Computed values

Within GGA-PBEsol, Rh3Ni5 (I-4m2) is found to have a lowest optical phonon at the zone centre (negative if imaginary) of 133.3 cm⁻¹.
V5Tl (Cmmm) was studied in GGA-PBEsol, where its lowest optical phonon at the zone centre (negative if imaginary) equals 107.8 cm⁻¹.
Within PET-OMAD-S (machine-learned potential), Sn6Pb2TeSe7 (I4/mmm) is found to have a lowest optical phonon at the zone centre (negative if imaginary) of -39.82 cm⁻¹.
TiNbSn2As2 (P4mm) was studied in PET-OMAD-S (machine-learned potential), where its lowest optical phonon at the zone centre (negative if imaginary) equals 33.99 cm⁻¹.
TiAu3 (Pm-3m) was studied in MACE-MPA-0 (machine-learned potential), where its lowest optical phonon at the zone centre (negative if imaginary) equals 48.68 cm⁻¹.
PuSb (P63/mmc) was studied in r²SCAN, where its lowest optical phonon at the zone centre (negative if imaginary) equals 70.19 cm⁻¹.
Within PET-MAD-S 1.6 (machine-learned potential), TaV6 (I4/mmm) is found to have a lowest optical phonon at the zone centre (negative if imaginary) of 57.91 cm⁻¹.
TaRuFeTl (F-43m) was studied in MACE-MPA-0 (machine-learned potential), where its lowest optical phonon at the zone centre (negative if imaginary) equals 124.0 cm⁻¹.
LaMn2 (Fd-3m) was studied in HSE (remark: not the ground state; doubtful), where its lowest optical phonon at the zone centre (negative if imaginary) equals 58.94 cm⁻¹.
Na2UO4 (Pbam) was studied in r²SCAN, where its lowest optical phonon at the zone centre (negative if imaginary) equals 57.81 cm⁻¹, its mean electronic relative permittivity equals 3.577 and its long-wavelength refractive index (mean over directions) equals 1.891.
Within PET-OMat-S (machine-learned potential), TiMo2Al2 (P4/mbm) is found to have a lowest optical phonon at the zone centre (negative if imaginary) of 90.27 cm⁻¹.
Within SOGGA, VMoMnGe (F-43m) (remark: not the ground state) is found to have a lowest optical phonon at the zone centre (negative if imaginary) of 172.6 cm⁻¹.
CaNiSi2 (Cmcm) was studied in GGA-PBEsol, where its lowest optical phonon at the zone centre (negative if imaginary) equals 120.7 cm⁻¹.
Zr3Co2Cu (Cmmm) was studied in SevenNet-l3i5 (machine-learned potential), where its lowest optical phonon at the zone centre (negative if imaginary) equals -51.37 cm⁻¹.
Ca2MnSbO6 (C2/m) was studied in PET-OMat-S+D3(BJ) (machine-learned potential) (remark: not the ground state), where its lowest optical phonon at the zone centre (negative if imaginary) equals 80.15 cm⁻¹.
NbCo8 (I4/mmm) was studied in SevenNet-0 (machine-learned potential), where its lowest optical phonon at the zone centre (negative if imaginary) equals 121.0 cm⁻¹.
ScPdLiAl (I-4m2) was studied in BEEF-vdW, where its lowest optical phonon at the zone centre (negative if imaginary) equals 160.0 cm⁻¹.
Within PET-OMat-S (machine-learned potential), IrAsS (Pmn21) is found to have a lowest optical phonon at the zone centre (negative if imaginary) of 116.8 cm⁻¹.
Within r²SCAN, KNaLiNiO2 (I-4m2) is found to have a lowest optical phonon at the zone centre (negative if imaginary) of -600.3 cm⁻¹.
Within PET-OMat-S (machine-learned potential), In4Al3P6Sb (R3m) is found to have a lowest optical phonon at the zone centre (negative if imaginary) of 31.16 cm⁻¹.
Within PET-MAD-S 1.6+D3(BJ) (machine-learned potential), LiHgPS4 (I-4) is found to have a lowest optical phonon at the zone centre (negative if imaginary) of 46.98 cm⁻¹.
CsLi3Ta4Se12 (Im-3) was studied in MACE-MPA-0 (machine-learned potential), where its lowest optical phonon at the zone centre (negative if imaginary) equals -60.69 cm⁻¹.
Within BEEF-vdW, La2CdZnP2O2 (P-4m2) is found to have a lowest optical phonon at the zone centre (negative if imaginary) of 59.65 cm⁻¹.
Pt2AgCu3Al2 (R3m) was studied in SevenNet-l3i5 (machine-learned potential), where its lowest optical phonon at the zone centre (negative if imaginary) equals 44.39 cm⁻¹.
HfZr4C4As (I4/mmm) was studied in SevenNet-l3i5 (machine-learned potential), where its lowest optical phonon at the zone centre (negative if imaginary) equals -66.45 cm⁻¹.
Mn16PbGe (C2/m) was studied in PET-OMat-S (machine-learned potential), where its lowest optical phonon at the zone centre (negative if imaginary) equals 68.89 cm⁻¹.
C20H8S2 (P21/c) (at 1.5 GPa) was studied in rVV10, where its lowest optical phonon at the zone centre (negative if imaginary) equals 46.76 cm⁻¹.
Within SevenNet-l3i5 (machine-learned potential), Y2NiPtGa4Al8 (I4/mmm) is found to have a lowest optical phonon at the zone centre (negative if imaginary) of 45.40 cm⁻¹.
TlGaAl3O8 (Cm) was studied in MACE-MPA-0 (machine-learned potential), where its lowest optical phonon at the zone centre (negative if imaginary) equals 85.58 cm⁻¹.
LaAg5 (F-43m) was studied in GGA-PBEsol, where its lowest optical phonon at the zone centre (negative if imaginary) equals 56.52 cm⁻¹.
Within N12, KIn3P2Te2 (P-4m2) is found to have a lowest optical phonon at the zone centre (negative if imaginary) of 18.34 cm⁻¹.
Sc4FeCu3 (Pmmm) was studied in MACE-MPA-0 (machine-learned potential), where its lowest optical phonon at the zone centre (negative if imaginary) equals 43.12 cm⁻¹.